{"formula": "Os2BaP2", "sg": "I4/mmm, no. 139", "xc": "phonons alone in PBEsol, at 300 K", "electron mean free path λ (300 K) [nm]": 8.1}
{"formula": "AlIr2Ge2", "sg": "P-3m1, no. 164", "xc": "phonons alone in PBEsol, at 300 K", "electron mean free path λ (300 K) [nm]": 12.3}
{"formula": "Al5CoSc", "sg": "P4/mmm, no. 123", "xc": "phonons alone in PBEsol, at 300 K", "electron mean free path λ (300 K) [nm]": 15.1}
{"formula": "CuAu-type BiNa", "xc": "phonons alone in PBEsol, at 300 K", "electron mean free path λ (300 K) [nm]": 6.8}